First-principles data

diffusion of the Al self-interstitial along the Σ5 (310)[001] symmetric tilt grain boundary in CsCl-type NiAl was studied in DFT-PBEsol (remark: not checked against measurements; the defect's lowest form includes an antisite, and might come apart), where its segregation energy from the same defect in bulk NiAl (negative if bound) equals -4.41 eV. Within DFT (r2SCAN), diffusion of the Al self-interstitial along the coincidence interface of NiAl(110) with Ru(0001) (matched at 8:15 surface cells, rotated by 30°, Ru strained by -0.2% and -2.2%) (remark: this method missed its lab check; an idealized interface; the defect's lowest form includes an antisite, and might come apart) is found to have a segregation energy from the same defect in bulk NiAl (negative if bound) of -3.08 eV.